DFT results

Formula & Symmetry & Theory & Remark & Upper limit of the phonon spectrum [1/cm] \\
\hline
orthorhombic barium monofluoride (BaF) & Fddd, orthorhombic & DFT-r2SCAN & may be too low, without LO-TO splitting & 252 \\